Computed values

Q: What does HSE06 give for Mg2Zn3SSe4 (R3m) (+1.6% biaxial strain in the (10-10) plane, other dimensions held)?
A: The theoretical band gap is 2.45 eV.

Q: What does LC-ωPBE give for Ge3 Si2 Sn1 (Cm) ((001) plane strained biaxially by -2%)?
A: The theoretical band gap is 4.81 eV.